GdYBi22Cu8O48 (P1) / r2SCAN+U / crystallographic density D_x 8.62 g/cc / energy above the lowest-energy combination of other phases 82 meV per atom
TaW2Ga2B4 (Immm) / DFT (r2SCAN) / crystallographic density D_x 12.54 g/cc / energy above the lowest-energy combination of other phases 85 meV per atom / cohesive energy (E_coh) 6.38 eV per atom / D(E_F) 0.21 per eV per atom